Calculated properties

* rhombohedral MgAl2Se4(0001) on top of tetragonal BaTiO3(100): r2SCAN+rVV10 work of separation 0.313 J/m², shortest distance across 3.19 Å, interface dipole -0.266 eV
* tetragonal CaHCl(001) on top of α-Bi2Ti4O11(100): r2SCAN+rVV10 work of separation 0.115 J/m², shortest distance across 2.83 Å, interface dipole 0.728 eV
* hexagonal Mo2GaC(0001) on top of orthorhombic SiS2(100), fit 2: r2SCAN+rVV10 (remark: this method failed a lab check: work of separation) work of separation 2.16 J/m²
* rhombohedral NaScO2(0001) on top of α-Al4SiC4(10-10): r2SCAN+rVV10 work of separation 0.887 J/m², shortest distance across 1.81 Å, interface dipole -3.24 eV
* cubic NaCl(100) on top of tetragonal Sr2TiO4(001): r2SCAN+rVV10 work of separation 0.905 J/m², shortest distance across 2.42 Å, interface dipole 1.31 eV
* tetragonal Nb5Se4(110) on top of cubic TaN(100): r2SCAN+rVV10 work of separation 1.37 J/m², shortest distance across 2.18 Å, contact potential 0.715 eV
* P21/m Ir4Si5(001) on Pbcn W2C(101): r2SCAN+rVV10 work of separation 4.52 J/m², shortest distance across 2.36 Å, contact potential 0.461 eV
* cubic PbS(100) on top of orthorhombic P(010): r2SCAN+rVV10 work of separation 0.419 J/m², shortest distance across 3.34 Å, interface dipole -0.152 eV
* cubic Si(111) on top of rhombohedral RhF3(0001): r2SCAN+rVV10 work of separation 3.95 J/m², shortest distance across 1.65 Å, interface dipole -1.53 eV
* P42/mnm TiO2(110) on I4/mmm Ba2ZrO4(110), fit 2: r2SCAN+rVV10 work of separation 1.60 J/m², shortest distance across 1.80 Å, interface dipole 1.67 eV
* C15 PrMg2(110) on top of tetragonal AgInS2(101): r2SCAN+rVV10 (remark: this method failed a lab check: work of separation) work of separation 2.40 J/m²
* monoclinic Ga2O3(100) on top of zinc-blende ZnTe(100): r2SCAN+rVV10 work of separation 0.596 J/m², shortest distance across 2.03 Å, interface dipole -0.528 eV
* Sn(100) deposited on Ta-terminated tungsten carbide-type TaN(10−11): r2SCAN+rVV10 work of separation 2.93 J/m², work of adhesion (at most twice the metal's surface energy) 1.19 J/m², contact angle 0 degrees, spacing 2.41 Å
* Cu(111) on Ta-ended Ta2N(10−11) (ε-Fe2N structure): r2SCAN+rVV10 work of separation 3.81 J/m², work of adhesion (at most twice the metal's surface energy) 3.71 J/m², contact angle 0 degrees, spacing 1.70 Å
* rhombohedral SrZrN2(10-14) on top of cubic SrS(100): r2SCAN+rVV10 work of separation 0.534 J/m², shortest distance across 2.77 Å, interface dipole -0.107 eV
* tetragonal CuInSe2(110) on top of tetragonal InGaAs2(100) [zincblende (110)]: r2SCAN+rVV10 work of separation 1.25 J/m², shortest distance across 2.35 Å, interface dipole 0.305 eV